With vdW-DF3-opt2, we obtain for a (110) slab of Y3PdAg2 (space group No. 123) (5.0 Å thin film) (remark: doubtful: it includes the strain energy of another functional's geometry) a γ_surf of 1.13 J/m2.

Calculations on a neutral As interstitial in Sr5Si2As (space group I4/mcm) (32-atom cell) with PBEsol (remark: doubtful: it relaxed to a cell whose proportions differ from the given one's by over 8%) yield a density of states within about 0.4 eV of the Fermi energy of 0.367 states/eV per atom.

Calculations on Ca2LaZn3 (space group No. 123) with PET-MAD-S 1.6 (machine-learned potential) yield an atomic volume of 25.1 Å³ per atom.

With r2SCAN+D3(BJ)-ATM, we obtain for neutral H_i in Ba3RuCu2O9 (space group No. 164) (relative to the pure elements, supercell of 30 atoms) (remark: doubtful: it includes the strain energy of another functional's geometry) an energy of formation of -1.38 eV.

With mBEEF, we obtain for GeSi3C (space group R-3m) (remark: doubtful: it includes the strain energy of another functional's geometry) a heat of formation of 0.39 eV per atom.

Calculations on Ti substituting for Zr in Hf3Zr3In (space group P63/m) (1 in 12) with PBEsol yield a substitutional energy of 0.23 eV.

Calculations on Sb_Se (site 3 of 5) in ordered Cd0.6Hg0.4Se (space group No. 8) (1-in-15 replacement) with r2SCAN+D3(BJ)-ATM yield a calculated widest band gap in the vicinity of the Fermi level of 0.210 eV and a calculated electronic gap between occupied and empty levels of 0.000 eV.

Calculations on Si_C in Y2CBr2 (space group No. 166) (1-in-7 replacement) with r2SCAN (remark: doubtful: it includes the strain energy of another functional's geometry) yield a substitutional energy of 0.59 eV.

Calculations on TaNb3W3 (space group Cmcm) with r2SCAN yield a crystal density of 14.12 g/cm^3, a mean nearest-neighbour distance of 2.781 Å, a cell length a of 4.561 Å, a cell parameter along the b axis of 22.88 Å, a unit-cell parameter c of 4.560 Å and an average nearest-neighbor distance around Ta (CN = 14) of 3.001 Å.

Calculations on BaSr2PbO5 (space group No. 111) with r2SCAN yield an effective mass of electrons of 0.41 m₀.

With SCAN+rVV10, we obtain for the (11-20) surface of MgHgZn2Te4 (space group P3m1) (11.0 Å film) a calculated E_gap of 1.48 eV.

Calculations on NbPdSi (space group Pnma) with LDA yield a density of states within about 0.4 eV of the Fermi energy of 0.576 states/eV per atom.

With LDA, we obtain for MgZrSb (space group No. 129) (remark: doubtful: it includes the strain energy of another functional's geometry) a heat of formation of -0.59 eV per atom.

Calculations on MgAcReO6 (space group No. 149) with SevenNet-0 (machine-learned potential) yield a heat of formation of -2.43 eV per atom.

With r2SCAN, we obtain for neutral v_N (site 1 of 6) in InAl2B3N6 (space group No. 8) (supercell of 36 atoms) a calculated widest band gap in the vicinity of the Fermi level of 0.431 eV and a calculated electronic gap between occupied and empty levels of 0.431 eV.

Calculations on Cd substituting for In (site 1 of 4) in In4Ga3As3Sb4 (space group P1) (1 in 8) with r2SCAN yield a cell length a of 4.313 Å, a cell parameter along the b axis of 9.850 Å, a unit-cell parameter c of 10.72 Å, an average distance from the dopant site to its 4 nearest neighbors of 2.719 Å and a relative variation of the volume per atom of -0.459 %.